Computed values

monoclinic Cl5F3Pd2 [#8] (-2.4% equibiaxial strain in (001)) was studied in CHGNet 0.3.0 (machine-learned potential), where its volume equals 20.8 Å³ per atom.

Within r2SCAN+rVV10+SOC, trigonal S2Se2Sn3Te2 [#156] is found to have a volume of 27.2 Å³ per atom.

Within r2SCAN, Cu2SiS3 [Cmc21] (-1% biaxial strain in the (001) plane) is found to have a volume of 17.2 Å³ per atom.

Within MACE-MPA-0+D3(BJ) (machine-learned potential), In2Ga5As7 [R3m] is found to have a volume of 24.5 Å³ per atom.

orthorhombic Al4MgSr [#65] was studied in PBEsol, where its volume equals 21.9 Å³ per atom.

SnGe2Si5 [P-42m] was studied in LAK, where its volume equals 23.1 Å³ per atom.

Within HSE06, orthorhombic BIn4Sb5 [#44] is found to have a volume of 31.0 Å³ per atom.

Within PET-MAD-S 1.6 (machine-learned potential), cubic KNa2Sb [#225] (-0.8% equibiaxial strain in (001)) is found to have a volume of 28.1 Å³ per atom.

hexagonal MgTi5 [#187] (under 15 GPa pressure) was studied in MS-PBEl, where its volume equals 16.0 Å³ per atom.

GeSi3 [P2/m] was studied in PBEsol, where its volume equals 20.6 Å³ per atom.

Within r2SCAN, trigonal C4SiTaZr2 [#156] (-1.5% equibiaxial strain in (11-20)) is found to have a volume of 14.1 Å³ per atom.

Within GAM, cubic IrRh3 [#221] (+1.5% [001] uniaxial strain) is found to have a volume of 14.3 Å³ per atom.